{"compound": "SrLa3Pd8", "space_group": "P3m1", "method": "r²SCAN", "absorption of a small sphere in water (400 to 700 nm) [μm²/μm³]": 14, "absorption of a small sphere in water (700 to 1350 nm) [μm²/μm³]": 4.9}